Calculated properties

formula  symmetry  case  theory  result
Cu2CdSnTe2S2  Fmm2  neutral vacancy on the sulfur sublattice (V_S)  r2SCAN meta-GGA  change of the net moment by a vacancy 0.00 μB
Mg4TeSe2S  P-4m2  -  LAK  calculated excess of the least direct gap over the band gap in LAK 0.19 eV